Simulation summary

- amorphous InGaZnO4 (cooled at 270 K/ps), O atom (bonded to 3 In and 1 Zn at 2.03 to 2.30 Å), defect-free, quenched sample 3: r²SCAN (remark: such values missed their lab check; a learned potential made the glass) ¹⁷O QCC (C_Q) -1.57 MHz, EFG asymmetry parameter η 0.57
- amorphous In-Zn-O with In:Zn = 1:1, O atom (bonded to 2 In and 2 Zn at 2.00 to 2.32 Å), melt-quench model no. 2, without defects: LAK on r2SCAN geometries (remark: such values missed their lab check; a learned potential made the glass) ¹⁷O QCC (C_Q) -2.39 MHz
- amorphous multicomponent oxide with In, Ga and Zn cations in a mole ratio of 1:2:1, O atom (of a hydroxyl; neighbours Ga at 1.92 Å (which has 5 O), Zn at 2.07 Å (5 O); H at 0.971 Å; 0.97 Å from the defect) at interstitial H (charge -1; as a hydroxyl; nearest metals Ga at 2.4 Å, Zn at 2.5 Å, Zn at 2.5 Å, In at 2.6 Å and Ga at 2.8 Å): r²SCAN (remark: such values missed their lab check; a learned potential made the glass; metals trap two of the electrons, and in HSE06 such forms are almost never as stable as charge +1; the sign means little, as η is near 1) ¹⁷O QCC (C_Q) 6.94 MHz, EFG asymmetry parameter η 0.81
- Ga2O3 in the amorphous phase, O atom (bonded to 3 Ga; 2.66 Å from the defect) (the lower in coupling of 2 such) at an O vacancy holding one H (charge +1; as H on metal; the missing O was bonded to 3 Ga; nearest metals Ga at 1.7 Å, Ga at 1.9 Å, Ga at 2.5 Å, Ga at 3.1 Å and Ga at 3.5 Å): LAK on r2SCAN geometries (remark: such values missed their lab check; a learned potential made the glass) ¹⁷O QCC (C_Q) 3.37 MHz
- amorphous multicomponent oxide with In, Ga and Zn cations in a mole ratio of 1:1:4, O atom (bonded to 1 Ga and 3 Zn; 2.73 Å from the defect) at interstitial H (charge -1; as H on metal; nearest metals Zn at 1.7 Å, In at 1.8 Å, Zn at 2.6 Å, Ga at 3.2 Å and Zn at 3.2 Å): r²SCAN (remark: such values missed their lab check; a learned potential made the glass; usually not the lowest form at this charge) ¹⁷O QCC (C_Q) -2.77 MHz, EFG asymmetry parameter η 0.88
- amorphous Ga-Zn-O with Ga:Zn = 1:1, O atom (bonded to 2 Ga and 1 Zn; 3.51 Å from the defect) at interstitial H (charge -1; as H on metal; nearest metals Ga at 1.6 Å, Ga at 2.2 Å, Ga at 3.0 Å, Zn at 3.1 Å and Zn at 3.3 Å): r²SCAN (remark: such values missed their lab check; a learned potential made the glass; usually not the lowest form at this charge) ¹⁷O QCC (C_Q) 4.93 MHz, EFG asymmetry parameter η 0.58
- amorphous multicomponent oxide with In, Ga and Zn cations in a mole ratio of 3:1:1, O atom (bonded to 3 In and 1 Ga; 3.45 Å from the defect) at an O vacancy (charge 0; the missing O was bonded to 2 In and 2 Zn; nearest metals In at 1.8 Å, Zn at 2.0 Å, Zn at 2.1 Å, In at 2.4 Å and Zn at 3.2 Å): r²SCAN (remark: such values missed their lab check; a learned potential made the glass) ¹⁷O QCC (C_Q) -1.66 MHz, EFG asymmetry parameter η 0.26
- amorphous multicomponent oxide with In, Ga and Zn cations in a mole ratio of 2:1:2, O atom (bonded to 3 In at 2.05 to 2.15 Å), melt-quench model no. 3, without defects: r2SCAN with semicore states (remark: such values missed their lab check; a learned potential made the glass) ¹⁷O QCC (C_Q) 5.69 MHz